Simulation summary

Crystal & Symmetry & System & Functional & Result \\
\hline
La5AlO9 & R3 & - & SevenNet-l3i5+D3(BJ) (machine-learned potential) & formation energy from the elements -3.41 eV atom⁻¹ \\
O₄TaTi & Cmmm, No. 65 & +0.5% biaxial strain in the (100) plane & LDA & N(E) within ~0.2 eV of E_F 0.628 states/eV per atom; maximum atom-resolved spin moment 0.003 Bohr magnetons \\